When YFe2O4 (space group C2/m) is calculated with r2SCAN, the θ$_{CW}$ is 39 K. Measurements on YFe2O4 (R-3m) find a Curie-Weiss temperature of -400 K (single crystal, oxygen-deficient, non-stoichiometric, magnetic susceptibility).
When SrInSe$_2$ (space group P1) is calculated with r2SCAN + SOC, the spin splitting ΔE$_{VB}$ is 10 meV, the linear-in-k valence-band spin-splitting parameter is 0.15 eV Å, the SOC-induced conduction-band spin splitting is 0.00 meV and the SOC-induced spin-splitting parameter α (conduction band) is 0.15 eV Å.
When HfTe$_5$ (hafnium pentatelluride) (space group Cm) is calculated with r2SCAN+rVV10, the second-order elastic constant C$_{46}$ is 0.6 GPa.
We ran r2SCAN+rVV10 on KTlBeI$_4$ (space group P2$_1$/m) and found that its EFG tensor eigenvalue V$_{zz}$ for Be is -0.033 ×10²¹ V/m², its asymmetry parameter of the electric field gradient at Be is 0.71, its magnitude of the Be quadrupole coupling constant is 0.042 MHz and its max. NQR freq. (Be) is 0.023 MHz.